Simulation summary

The (11-20) surface plane of Ti2VC (P63/mmc) (4.4 Å film) was studied in r²SCAN+rVV10, where its work function equals 3.52 eV.
Within HSE06 hybrid DFT, the (110) surface plane of RhNiAl2 (Fm-3m) (8.3 Å film) is found to have a work function of 4.97 eV.
Within HISS+SOC, the (11-20) surface of YHfP2 (R-3m) (5.7 Å film) is found to have a work function of 3.79 eV.
The (110) surface plane of TiMnRhCo (F-43m) (6.3 Å film) was studied in DFT (PBEsol), where its work function equals 4.64 eV.
The (100) surface plane of Sr2Pd (I4/mcm) (11.1 Å film) was studied in r2SCAN meta-GGA, where its work function equals 2.36 eV.
The (110) surface plane of MgPt8 (I4/mmm) (11.7 Å film) was studied in r2SCAN meta-GGA, where its work function equals 5.54 eV.
The (001) surface of BaSi2 (P4332) (11.7 Å film) was studied in DFT-LDA, where its work function equals 3.22 eV.
Within r²SCAN+SOC, the (101) surface plane of MgZrAg (P4/nmm) (12.6 Å film) is found to have a work function of 3.42 eV.
Within v2-sregTM, the (101) surface plane of RuCuAl4 (P4/nbm) (11.7 Å film) is found to have a work function of 4.70 eV.
Within r2SCAN meta-GGA, the (001) surface plane of Ti4SnTe8 (F-43m) (5.6 Å film) (remark: doubtful) is found to have a work function of 5.02 eV.
The (110) surface of Ru2GeSn (P4/mmm) (8.7 Å film) was studied in rVV10, where its work function equals 4.81 eV.
The (110) surface plane of Hf5In3 (P4/mmm) (8.7 Å film) was studied in HSE06 hybrid DFT, where its work function equals 3.95 eV.
Within WC, a (100)-cut slab of SrPdAl3 (about 13 Å thick, with Sn for the outermost Al) is found to have a work function of 3.59 eV.
The (100) surface of BaFeP (P4/nmm) (13.3 Å film) was studied in r2SCAN meta-GGA, where its work function equals 2.62 eV.
Within DFT (PBEsol), the (010) surface plane of TiNb2Mo3 (Amm2) (11.4 Å film) is found to have a work function of 4.62 eV.
The (010) surface of Ta11Nb (Cmmm) (7.0 Å film) was studied in DFT (PBEsol), where its work function equals 4.89 eV.